Simulation summary

cubic barium zirconate in Pm-3m was studied in revPBE (remark: doubtful), where its direction-averaged hole mass m$_{h}$ (harmonic mean) equals 1.258 mₑ. copper manganese oxide (CuMnO$_{2}$) in C2/m (-0.75% [010] uniaxial strain) was studied in SevenNet-l3i5 (machine-learned potential), where its energy difference ΔE with respect to the unstrained lattice equals 0.327 meV atom⁻¹ and its stress along the uniaxial loading direction (positive for tension) equals -1.152 GPa. Within PET-OMAD-S (machine-learned potential), ZrTaCN in P3m1 (-0.5% (0001) biaxial strain) is found to have an atomic volume of 11.3 Å^3/atom. Within PBEsol+U, barium aluminum zirconium oxide (BaAl$_{2}$ZrO$_{6}$) in R32 is found to have an atomic volume of 10.7 Å^3/atom. Ga4B2N3Sb3 in Cm was studied in PBEsol (remark: doubtful), where its density of states within about 0.4 eV of the Fermi energy equals 0.266 states/eV per atom. Within MACE-MPA-0 (machine-learned potential), intermetallic Ti$_{2}$W$_{2}$IrCu$_{3}$ in I4mm (remark: without LO-TO splitting) is found to have a highest optical phonon frequency at Γ of 237 cm^-1. Within PET-OMat-S (machine-learned potential), sodium rhodium germanide (NaRhGe$_{3}$) in I4mm is found to have a lowest zone-centre optic mode frequency (negative when imaginary) of 85.21 cm^-1. TiPtSe4 in P2/m (on the lattice of TiPtS4) was studied in LDA (remark: doubtful), where its density of states within about 0.2 eV of the Fermi energy equals 0.279 states/eV per atom.